Simulation summary

## zinc germanium nitride(010) slab (P2$_{1}$/c, monoclinic), film 9.6 angstroms in thickness
DFT-PBEsol results
ionisation energy: 5.85 eV

## orthorhombic IrCoCu2Al4 (Cmm2), Al_Co^{0} center, periodic cell with 32 atoms
DFT (r2SCAN) results
mean density of states in a window of roughly ±0.4 eV centred on E$_{F}$: 0.264 states/eV per atom

## WSeTe, sheet
DFT (r2SCAN) results
remark: doubtful
ionisation energy: 4.75 eV

## Pt-Au compound Pt$_{3}$Au (Pm-3m, cubic)
MACE-MPA-0 (machine-learned potential) results
E$_{form}$: 0.07 eV/atom

## In$_{3}$AlGaN$_{2}$Sb$_{3}$(010) slab (Cm, monoclinic), film 8.0 angstroms in thickness
DFT-PBE results
average nearest-neighbor distance: 2.231 angstrom
z$_{max}$ − z$_{min}$ of the slab's atomic positions: 7.470 angstrom
minimum interatomic distance: 1.799 angstrom

## SnGeSe$_{2}$ (Pmc2$_{1}$, orthorhombic), freestanding sheet, thickness of 2 layers
DFT (LDA) results
remark: doubtful
electron affinity (EA): 4.29 eV

## gallium aluminum arsenide (GaAl$_{2}$As$_{3}$) (P3m1, trigonal), V$_\text{As}$[0] center (next to 3 Al and 1 Ga), biaxially strained by +1% in the (0001) plane ({111} in cubic notation), cell of 54 atoms
DFT (LDA) results
computed highest occupied to lowest unoccupied eigenvalue gap: 0.000 eV

## Tl$_{3}$Cl$_{2}$I(11-20) slab (P-6m2, hexagonal), film 9.2 angstroms in thickness
DFT-PBEsol results
computed band gap: 2.52 eV

## tetragonal rutile stannic oxide(110) slab, film 13.5 angstroms in thickness
DFT (r2SCAN) results
surface energy γ: 1.33 J/m2

## B20 cobalt monosilicide
DFT-PBEsol results
a-axis length: 4.399 angstrom
crystal density: 6.791 g/cm³
average nearest-neighbor distance: 2.305 angstrom
minimum interatomic distance: 2.305 angstrom
measured: a = 4.438 Å (B20 (FeSi type)), density 6.6 g/cm³ (cubic)

## potassium lithium tantalum oxide (KLiTa$_{2}$O$_{6}$) (R3, rhombohedral)
SevenNet-0 (machine-learned potential) results
atomic volume: 12.8 A^3/atom

## yttrium lutetium nitride (YLuN$_{2}$) (P4/mmm, tetragonal), (110) surface, film 9.5 angstroms in thickness
DFT-PBE results
remark: doubtful: it includes the strain energy of another functional's geometry
surface energy γ: 0.97 J/m2

## O3-NaCoO2 (R-3m), Cl substituting for O, 7.14% Cl
DFT-PBE results
M$_{tot}$ per cell: 1 Bohr magnetons
maximum spin magnetic moment on a single atom: 0.266 Bohr magnetons

## B2 ruthenium aluminide(110) slab (Pm-3m, cubic), film 4.2 angstroms in thickness
DFT (r2SCAN) results
mean density of states in a window of roughly ±0.2 eV centred on E$_{F}$: 1.333 states/eV per atom

## β-quartz GeO2 (P6222)
r2SCAN+D3(BJ) results
remark: doubtful
hole effective mass (harmonic mean over directions): 3.492 mₑ

## Ti-Nb compound Ti$_{5}$Nb (Cm, monoclinic), (010) surface, film 4.3 angstroms in thickness
optB88-vdW results
mean density of states in a window of roughly ±0.2 eV centred on E$_{F}$: 1.824 states/eV per atom